DFT results

N3WY in Cmcm, orthorhombic, (001) slab, 6.0 Å film; PBEsol; surface energy: 1.10 J/m²
AtH4N in P-43m, cubic, (110) slab, 9.2 Å film; HSE06; surface energy: 0.12 J/m²
Ga2Mn2Sn in P-3m1, trigonal, (10-10) slab, 11.3 Å film; PBEsol; surface energy: 1.46 J/m²
N2TiW in P3m1, trigonal, (11-20) slab, 6.1 Å film; HSEsol (remark: doubtful: it includes the strain energy of another functional's geometry); surface energy: 1.44 J/m²
GeSbTa in P4/nmm, tetragonal, (100) slab, 9.3 Å film; HSE06 (remark: doubtful: it includes the strain energy of another functional's geometry); surface energy: 1.66 J/m²
FeHf4Pt in P4/mcc, tetragonal, (101) slab, 4.2 Å film; r²SCAN+rVV10; surface energy: 2.17 J/m²
MgPt2Al in I4/mmm, (100) surface, 8.2 Å film; HSE03+SOC (remark: doubtful: it includes the strain energy of another functional's geometry); surface energy: 1.50 J/m²
Au4CuGa in Cmmm, orthorhombic, (010) slab, 5.4 Å film; r2SCAN; surface energy: 0.89 J/m²
I5K2Mn in I4mm, tetragonal, (100) slab, 8.3 Å film; PBEsol; surface energy: 0.08 J/m²
Ta5Pt in Cmmm, (010) surface, 20.2 Å film; EAM (force field); surface energy: 2.09 J/m²
BaPtTe in P63/mmc, hexagonal, (11-20) slab, 9.2 Å film; r2SCAN; surface energy: 0.48 J/m²
AgAuPt2Sc4 in R-3m, rhombohedral, (11-20) slab, 4.7 Å film; MACE-MPA-0 (machine-learned potential); surface energy: 0.93 J/m²